First-principles data

At the r2SCAN level, TaW₇ in No. 229 shows an E_f of -0.06 eV/atom.

At the HSE06 level, LiCu₃TiS₄ in No. 215 shows a minimum swap energy ΔE_swap over pairs of unlike atoms of 0.84 eV.

According to r²SCAN+rVV10, In2SiO5 in C2/c has a bulk modulus K of 152 GPa.

At the r²SCAN+rVV10 level, the (013) surface of SiSF2 in Amm2 shows a surface energy γ of 0.15 J m-2.